First-principles data

ScInAlN3 (P3m1), +0.75% uniaxial strain along [11-20] by DFT (PBEsol) (remark: doubtful) -> m_e* 0.59 mₑ
AlGaP₂ (P4̄m2), constrained to the InAlP₂ lattice by MS2 -> m_e* 0.20 mₑ
GaIn₂AlAs₄ (P4̄2m), uniaxially strained by +1.6% along [001] by r2SCAN meta-GGA -> m_e* 0.05 mₑ
Zr₂PbBaO₆ (Pmm2) by DFT (PBE) -> m_e* 0.65 mₑ
Ca₄NSbBr₂ (I4̄m2) by GLLB-SC -> m_e* 0.45 mₑ
GeS, sheet, under an in-plane biaxial strain of +2.4% by DFT (PBE) -> m_e* 0.41 mₑ
SnTiHfSiO₈ (I4̄m2), at 8 gigapascals by r2SCAN meta-GGA -> m_e* 2.38 mₑ
2H-WSe₂ (P6₃/mmc), biaxial ε_∥ = +1.5%, (0001) plane by GFN1-xTB (tight binding) -> m_e* 0.67 mₑ
SrSnS3 (Pnma), +3% uniaxial strain along [100] by DFT (PBEsol) -> m_e* 0.52 mₑ
Ga₃InSe₃S (P3m1), biaxial ε_∥ = +1%, (0001) plane by rev-vdW-DF2 -> m_e* 0.09 mₑ
GeSi₁₁ (Cm) by GFN1-xTB (tight binding) (remark: doubtful) -> m_e* 0.36 mₑ
Cd2SSe (Cm), +1.5% shear strain between [100] and [010] by DFT (PBE) -> m_e* 0.09 mₑ